Computed values

With r²SCAN+rVV10, we obtain for hexagonal MoS2 (0001) grown on triclinic Ca2V2O7 (001) an interface separation energy of 0.346 J/m^2, a shortest interfacial contact distance of 2.82 Å and an interfacial dipole shift of -0.0782 eV.
With r²SCAN+rVV10, we obtain for Pmn21 Cu2MgSiSe4(010) on I-42d CuInS2(101), fit 2 an interface separation energy of 0.322 J/m^2, a shortest interfacial contact distance of 2.24 Å and an interfacial dipole shift of -0.357 eV.
Calculations on fcc Cu (111) grown on chalcopyrite CuBS2 (103) with r²SCAN+rVV10 (remark: this method failed a lab check: work of separation) yield an interface separation energy of 1.25 J/m^2.
With r²SCAN+rVV10, we obtain for tetragonal KAgO (110) grown on TiO2 (101) (P4_2/mnm) an interface separation energy of 0.964 J/m^2, a shortest interfacial contact distance of 1.92 Å and an interfacial dipole shift of -3.74 eV.
With r²SCAN+rVV10, we obtain for orthorhombic Bi2GeO5 (100) grown on cubic Si (100) an interface separation energy of 2.82 J/m^2, a shortest interfacial contact distance of 1.63 Å and an interfacial dipole shift of 1.17 eV.
Calculations on hexagonal PdTe (10-10) grown on cubic FeNi3 (110) with r²SCAN+rVV10 yield an interface separation energy of 2.39 J/m^2, a shortest interfacial contact distance of 2.51 Å and a V_CPD of 0.532 eV.
Calculations on cubic RuSi (100) grown on tetragonal SnO2 (100), lattice match 2 with r²SCAN+rVV10 yield an interface separation energy of 2.06 J/m^2, a shortest interfacial contact distance of 1.63 Å and an interfacial dipole shift of -1.13 eV.
Calculations on Re (0001) on Ti-terminated Ti2SC (0001) (211 MAX type) with r²SCAN+rVV10 yield a work of interfacial separation per unit area of 4.93 J/m^2, an effective work of adhesion min(W_sep, 2γ_metal) of 4.93 J/m^2, a contact angle (CA) of 57.5 ° and a metal–substrate distance of 2.32 Å.
Calculations on hexagonal Hf (10-10) grown on cubic Nb3Al2C (100) with r²SCAN+rVV10 yield an interface separation energy of 4.59 J/m^2, a shortest interfacial contact distance of 2.19 Å and a V_CPD of 0.0433 eV.
Calculations on tetragonal Sn (100) grown on hexagonal NiAs (10-10), lattice match 2 with r²SCAN+rVV10 yield an interface separation energy of 1.32 J/m^2, a shortest interfacial contact distance of 2.63 Å and a V_CPD of -1.12 eV.
Calculations on cubic Ca (111) grown on cubic LaSn3 (111) with r²SCAN+rVV10 yield an interface separation energy of 1.46 J/m^2, a shortest interfacial contact distance of 3.17 Å and a V_CPD of -0.565 eV.
With r²SCAN+rVV10, we obtain for Au (001) on Ti-terminated Ti2SC (0001) (211 MAX type) a work of interfacial separation per unit area of 4.30 J/m^2, an effective work of adhesion min(W_sep, 2γ_metal) of 2.79 J/m^2, a contact angle (CA) of 0 ° and a metal–substrate distance of 2.17 Å.
With r²SCAN+rVV10, we obtain for cubic ScSb (100) grown on body-centered cubic Nb (100) an interface separation energy of 2.28 J/m^2, a shortest interfacial contact distance of 2.80 Å and a V_CPD of 0.643 eV.
With r²SCAN+rVV10, we obtain for tetragonal BaTe3 (001) grown on cubic AlAs (100) an interface separation energy of 1.71 J/m^2, a shortest interfacial contact distance of 2.58 Å and an interfacial dipole shift of -0.560 eV.
Calculations on Fm-3m Fe3Si(110) on P63/mmc Mg(0001) with r²SCAN+rVV10 yield an interface separation energy of 2.48 J/m^2, a shortest interfacial contact distance of 2.59 Å and a V_CPD of 0.946 eV.
With r²SCAN+rVV10, we obtain for L12-ordered CuAu3 (100) grown on orthorhombic TiSi (110) an interface separation energy of 2.88 J/m^2, a shortest interfacial contact distance of 2.31 Å and a V_CPD of 0.896 eV.